Q: What does HSE06 on r²SCAN+rVV10 geometries give for an α-PbO<sub>2</sub>-type (TiO<sub>2</sub>)_8 cell with Al occupying 4 and Ta occupying 4 of the Ti positions (lowest-energy configuration found, zero stress) (remark: the same calculation in r2SCAN+rVV10 missed its lab check; these methods wrongly put other TiO2 phases below rutile; the α-PbO2-type cell's phonons weren't tested)?
A: The E − E<sub>rutile</sub> is -75.0 meV per formula unit.

Q: What does vdW-DF2 give for H<sub>2</sub>S on unpassivated RuAl(110) (coverage 1.00 per nm², reacted: split into S (on Al and Ru) and 2 × H (on Ru), 2 S-H bonds opened) (remark: the same calculation in r2SCAN+rVV10 missed its lab check; other products may be lower)?
A: The reactive adsorption energy E<sub>ads</sub> vs. gas-phase adsorbate (more negative = stronger binding) is -2.44 eV.

Q: What does r2SCAN meta-GGA give for Mo on Ti's site in tetragonal BaTiO3 [P4mm] (remark: the perfect host is probably unstable at 0 K)?
A: The Q<sub>Bader</sub>(Mo), q = +2 is 2.83 e and the Q<sub>Bader</sub>(Mo), q = -1 is 2.08 e.

Task: estimate the ωB97M-V//r²SCAN+rVV10 result for the reaction SiHCl3(g) → SiHCl2* + Cl* (dissociative adsorption) at the two atoms of one dimer (bare Si and bare Si) on H-precovered Si(001)-(2×1), reaction site excepted, with one Ge atom in the subsurface directly under the site (2.36 nm² supercell) (remark: not checked against measurements).
Answer: binding energy before reaction (negative if bound) -0.45 eV and energy of reaction, from isolated reactants to product -2.56 eV

Q: What does r²SCAN-D4/SMD//B3LYP-D4 give for the aqueous cleavage of the Si-N bond of Si(NH2)2(OH)-NHSiH3 (a cluster model of silicon nitride) by acetic acid (plus 3 explicit H2O, etchant conc. 1 M, proceeding associatively on a path other than the lowest found) (remark: this method missed its lab check; ωB97M-V's Si-N barriers are far below those from measured etch rates)?
A: The Gibbs energy of activation at 25 °C taken as the largest increase from the reactants or any preceding minimum is 58.3 kJ mol⁻¹.

Task: estimate the HSE06 on r²SCAN geometries result for O-site-doped ZnO (P63mc, [F]/([F]+[O]) = 2.78%, N_F = 1.2×10²¹ cm⁻³) (neutral dopants in a periodic supercell, undoped r2SCAN lattice parameters, without SOC) (remark: not checked against measurements).
Answer: root-mean-square matrix element for electron scattering by dopants, multiplied by the cell volume, at wavevector transfer 0.60 Å⁻¹ and 1.05 eV from the band edge 41 eV Å³

Q: What does ωB97M-V/C-PCM//B3LYP-D4 give for the aqueous cleavage of the Hf-O bond of Hf(OH)3-OAl(OH)2(H2O) (a cluster model of doped or mixed HfO2) by F⁻ (pathway with the entering group first bound to the metal, at 1 M etchant with 3 more explicit waters) (remark: this method missed its lab check; the change with temperature is unreliable; the metal has fewer neighbors than in many solids, so may react far more easily than its film; the metal may hold too few waters; ωB97M-V's barriers on metals are below measured ones; forms with a further bridge, which can be much lower, were left out)?
A: The log10 of the per-bond transition state theory rate in s⁻¹ at 80 °C in 1 M etchant is 2.1.

Q: What does transition-state theory on optB88-vdW//r²SCAN+rVV10 give for the reaction C6H9* + H2O → hexyne + OH* at a full inhibitor layer of 3-hexyne (bound by hexyne → C6H9* + ½ H2; 2.7 per nm²) on bare Cu(111) (1.48 nm² cell, gas at 10 Pa) (remark: r2SCAN+rVV10 missed its lab check on layers' densities and losses; a higher saddle may lie on the way)?
A: The Arrhenius activation energy at 250 °C, relative to the adsorbed state is 0.52 eV, the log10 of the surface reaction rate constant relative to the adsorbed state, k in s⁻¹, T = 250 °C is 5.6, the log k<sub>b</sub> (base 10, backward reaction, s⁻¹) at 250 °C is 3.8 and the base-10 logarithm of the reactive sticking coefficient, 250 °C is -6.5.